First-principles data

Formula, Case, Method, d_avg of the bonds involved in the stretching mode [Å]
α-cristobalite SiO2(101) with 4.9 single silanols per nm², "band of the O-H stretch of weakly hydrogen-bonded OH bonded to Si (the higher in wavenumber of 2 such; 2 modes per cell) at the reacting site before the step O-SiMe3* + WF6 → O-WF5* + SiMe3F (earlier: SiMe3(NMe2) binds at O-H and loses NMe2 as HNMe2), 1.6 nm² cell", rev-vdW-DF2, 0.977